Computed values

According to PBEsol, tetragonal PdVTi2 (space group P4_2/mmc, no. 131) has an average DOS within approximately ±0.2 eV of the Fermi level of 0.990 states/eV per atom, a Voigt–Reuss–Hill shear modulus of 71.60 GPa, a polycrystalline Young's modulus (Hill) of 188.4 GPa, a C11 of 286.9 GPa, a C12 of 100.2 GPa and a C13 of 111.2 GPa.